{"formula": "BiGeAsO6", "sg": "P312, no. 149", "xc": "r2SCAN", "density [g cm⁻³]": 7.06, "energy relative to competing phases [meV atom⁻¹]": 14, "cohesive energy [eV atom⁻¹]": 4.44}
{"formula": "In2Ga4O9", "sg": "C2/c, no. 15", "xc": "r2SCAN", "density [g cm⁻³]": 6.79, "cohesive energy [eV atom⁻¹]": 4.73}
{"formula": "TaCBr", "sg": "Pmmn, no. 59", "xc": "r2SCAN+rVV10", "density [g cm⁻³]": 7.53, "energy relative to competing phases [meV atom⁻¹]": 233, "cohesive energy [eV atom⁻¹]": 6.41, "N(EF) [per eV per atom]": 0.00}
{"formula": "YCuSi", "sg": "P-6m2", "xc": "r2SCAN", "density [g cm⁻³]": 5.31, "energy relative to competing phases [meV atom⁻¹]": 24, "cohesive energy [eV atom⁻¹]": 4.94, "N(EF) [per eV per atom]": 0.51}
{"formula": "BaPd2P2", "sg": "I4/mmm, no. 139", "xc": "PBEsol", "density [g cm⁻³]": 6.81, "N(EF) [per eV per atom]": 0.67}
{"formula": "HfTi2B4", "sg": "Immm, no. 71", "xc": "r2SCAN", "density [g cm⁻³]": 7.30, "energy relative to competing phases [meV atom⁻¹]": 4, "cohesive energy [eV atom⁻¹]": 6.75, "N(EF) [per eV per atom]": 0.28}
{"formula": "Pb2CdF6", "sg": "P-3m1", "xc": "r2SCAN", "density [g cm⁻³]": 7.46, "energy relative to competing phases [meV atom⁻¹]": 19, "cohesive energy [eV atom⁻¹]": 3.85}
{"formula": "Cs2AgSbTe4", "sg": "I-42m, no. 121", "xc": "r2SCAN+rVV10", "density [g cm⁻³]": 5.45, "energy relative to competing phases [meV atom⁻¹]": 63, "cohesive energy [eV atom⁻¹]": 2.77}
{"formula": "In2VO5", "sg": "Pnma, no. 62", "xc": "r2SCAN", "density [g cm⁻³]": 6.40, "energy relative to competing phases [meV atom⁻¹]": 9, "cohesive energy [eV atom⁻¹]": 5.10, "N(EF) [per eV per atom]": 0.28, "experimental value": "density = 6.52 g/cm³ (single crystal, measured density)"}
{"formula": "PdBi4I2", "sg": "I4/mcm, no. 140", "xc": "r2SCAN+rVV10", "density [g cm⁻³]": 8.20, "energy relative to competing phases [meV atom⁻¹]": 130, "cohesive energy [eV atom⁻¹]": 2.67, "N(EF) [per eV per atom]": 0.40}
{"formula": "TeI", "sg": "R-3m, no. 166", "xc": "optB86b-vdW", "density [g cm⁻³]": 5.80, "energy relative to competing phases [meV atom⁻¹]": -1, "experimental value": "TeI (β, C2/m): density = 5.56 g/cm³ (single crystal, X-ray density, X-ray diffraction)"}
{"formula": "Na2LiAu", "sg": "Cmme, no. 67", "xc": "r2SCAN", "density [g cm⁻³]": 3.99, "energy relative to competing phases [meV atom⁻¹]": 81, "cohesive energy [eV atom⁻¹]": 1.99, "N(EF) [per eV per atom]": 0.35}
{"formula": "CsTlSb2O4", "sg": "P-1, no. 2", "xc": "r2SCAN+rVV10", "density [g cm⁻³]": 6.15, "cohesive energy [eV atom⁻¹]": 3.93}
{"formula": "CuSi2P2", "sg": "Cm, no. 8", "xc": "r2SCAN", "density [g cm⁻³]": 3.32, "cohesive energy [eV atom⁻¹]": 4.13, "N(EF) [per eV per atom]": 0.266}
{"formula": "2H-MoSeS", "sg": "P63mc", "xc": "r2SCAN+D4", "density [g cm⁻³]": 5.91, "energy relative to competing phases [meV atom⁻¹]": 5}
{"formula": "YOs2B2", "sg": "Fddd, no. 70", "xc": "r2SCAN", "density [g cm⁻³]": 11.21, "cohesive energy [eV atom⁻¹]": 7.05, "N(EF) [per eV per atom]": 0.304}
{"formula": "NaZnN", "sg": "P42/mmc", "xc": "r2SCAN", "density [g cm⁻³]": 3.80, "energy relative to competing phases [meV atom⁻¹]": 61, "N(EF) [per eV per atom]": 0.02}
{"formula": "Cs2InF5", "sg": "Cmmm, no. 65", "xc": "r2SCAN", "density [g cm⁻³]": 4.60, "cohesive energy [eV atom⁻¹]": 3.97}
{"formula": "BaTlH", "sg": "Cmcm, no. 63", "xc": "r2SCAN", "density [g cm⁻³]": 6.65, "energy relative to competing phases [meV atom⁻¹]": 83, "cohesive energy [eV atom⁻¹]": 2.64, "N(EF) [per eV per atom]": 0.40}
{"formula": "CdZnSe2", "sg": "R3m, no. 160", "xc": "optB86b-vdW", "density [g cm⁻³]": 5.39, "energy relative to competing phases [meV atom⁻¹]": 23}
{"formula": "rutile TaO2", "sg": "P4_2/mnm, no. 136", "xc": "r2SCAN", "density [g cm⁻³]": 10.07, "energy relative to competing phases [meV atom⁻¹]": 84, "cohesive energy [eV atom⁻¹]": 7.35, "N(EF) [per eV per atom]": 0.37, "experimental value": "density = 10 g/cm³ (tetragonal, 298 K)"}
{"formula": "KAgCl2", "sg": "P4/mmm", "xc": "r2SCAN+rVV10", "density [g cm⁻³]": 3.52, "energy relative to competing phases [meV atom⁻¹]": 55, "cohesive energy [eV atom⁻¹]": 3.10}
{"formula": "Sr4N2Te", "sg": "P2/m, no. 10", "xc": "r2SCAN+rVV10", "density [g cm⁻³]": 4.17, "energy relative to competing phases [meV atom⁻¹]": 92, "cohesive energy [eV atom⁻¹]": 3.89}
{"formula": "LiLa2Rh", "sg": "Fm-3m", "xc": "r2SCAN+rVV10", "density [g cm⁻³]": 6.64, "energy relative to competing phases [meV atom⁻¹]": 138, "cohesive energy [eV atom⁻¹]": 4.28, "N(EF) [per eV per atom]": 0.73}
{"formula": "RbTiF5", "sg": "Pmma, no. 51", "xc": "r2SCAN", "density [g cm⁻³]": 3.53, "energy relative to competing phases [meV atom⁻¹]": 45, "cohesive energy [eV atom⁻¹]": 4.96}
{"formula": "BiI3", "sg": "C2/m, no. 12", "xc": "r2SCAN+D4", "density [g cm⁻³]": 5.54, "energy relative to competing phases [meV atom⁻¹]": 34, "experimental value": "BiI3 (R-3): density = 5.778 g/cm³ (293 K)"}
{"formula": "Li15Mg6Cu15Sb4", "sg": "R-3m", "xc": "PBEsol", "density [g cm⁻³]": 4.49, "N(EF) [per eV per atom]": 0.25}
{"formula": "Bi2ZnO6", "sg": "P4_2/mnm, no. 136", "xc": "r2SCAN", "density [g cm⁻³]": 8.35, "energy relative to competing phases [meV atom⁻¹]": 48, "cohesive energy [eV atom⁻¹]": 3.62}
{"formula": "Nb3Pd8In7", "sg": "P4/mmm, no. 123", "xc": "r2SCAN", "density [g cm⁻³]": 10.23, "energy relative to competing phases [meV atom⁻¹]": 17, "cohesive energy [eV atom⁻¹]": 4.30, "N(EF) [per eV per atom]": 0.43}
{"formula": "Ca2CuAlC2", "sg": "Ibam, no. 72", "xc": "r2SCAN+rVV10", "density [g cm⁻³]": 3.89, "energy relative to competing phases [meV atom⁻¹]": 413, "cohesive energy [eV atom⁻¹]": 4.51}
{"formula": "AcRhF6", "sg": "R-3", "xc": "r2SCAN", "density [g cm⁻³]": 7.21, "energy relative to competing phases [meV atom⁻¹]": 1, "cohesive energy [eV atom⁻¹]": 4.97}
{"formula": "Cu4CdIn", "sg": "F-43m, no. 216", "xc": "r2SCAN", "density [g cm⁻³]": 9.20, "energy relative to competing phases [meV atom⁻¹]": 6, "cohesive energy [eV atom⁻¹]": 3.19, "N(EF) [per eV per atom]": 0.39}